We ran GGA-PBEsol on TaNbMo₂C₃ (space group R3m, rhombohedral) and found that its lowest optical phonon at the zone centre (negative if imaginary) is 82.98 cm⁻¹, its resistivity from phonons at 300 K (in the basal plane) is 39.05 μΩ cm, its resistivity from phonons at 300 K (along c) is 75.37 μΩ cm, its electron-phonon coupling constant λ is 0.806 and its electrons' mean free path at 300 K is 2.659 nm.
We ran GGA-PBEsol on wurtzite zinc telluride (biaxially strained by +2.4% in the (101̄0) plane) and found that its lowest optical phonon at the zone centre (negative if imaginary) is 41.96 cm⁻¹.
When Ir₂In₂B (space group Immm, orthorhombic) is calculated with r²SCAN, the lowest optical phonon at the zone centre (negative if imaginary) is 78.97 cm⁻¹.
When Mg₂Zn₃STe₄ (space group R3m, rhombohedral) is calculated with r²SCAN, the lowest optical phonon at the zone centre (negative if imaginary) is 25.19 cm⁻¹.